Computed values

monazite-type bismuth(III) phosphate
functional: PBEsol
crystallographic density D_x: 6.84 g cm⁻³
measured: BiPO4 (P21/m): density 6.323 g/cm³

Ru₂YSi₂ (I4/mmm)
functional: r2SCAN+rVV10
crystallographic density D_x: 7.02 g cm⁻³
ΔE vs. competing phases: -169 meV atom⁻¹
cohesive energy: 6.44 eV atom⁻¹
Fermi-level density of states: 0.42 per eV per atom

Pb₂OsC₆N₆ (P3̄)
functional: r2SCAN+rVV10
crystallographic density D_x: 5.09 g cm⁻³
ΔE vs. competing phases: 147 meV atom⁻¹
cohesive energy: 5.86 eV atom⁻¹

BeOs₄ReW₂B₂ (Cmc2₁)
functional: r2SCAN
crystallographic density D_x: 18.35 g cm⁻³
ΔE vs. competing phases: 178 meV atom⁻¹
cohesive energy: 7.28 eV atom⁻¹
Fermi-level density of states: 0.61 per eV per atom

tetragonal silver thiogallate
functional: r2SCAN+rVV10
crystallographic density D_x: 4.73 g cm⁻³
ΔE vs. competing phases: -72 meV atom⁻¹
cohesive energy: 3.71 eV atom⁻¹
measured: density 4.72 g/cm³ (chalcopyrite, X-ray)

AuPbBi (I4mm)
functional: r2SCAN
crystallographic density D_x: 12.75 g cm⁻³
ΔE vs. competing phases: 105 meV atom⁻¹
cohesive energy: 2.81 eV atom⁻¹
Fermi-level density of states: 0.38 per eV per atom

CuPtNb₆ (Pm3̄)
functional: r2SCAN
crystallographic density D_x: 9.98 g cm⁻³
cohesive energy: 6.23 eV atom⁻¹
Fermi-level density of states: 1.19 per eV per atom

double perovskite OsBa₂LiO₆
functional: r2SCAN
crystallographic density D_x: 7.10 g cm⁻³
ΔE vs. competing phases: -71 meV atom⁻¹
cohesive energy: 5.34 eV atom⁻¹
Fermi-level density of states: 0.37 per eV per atom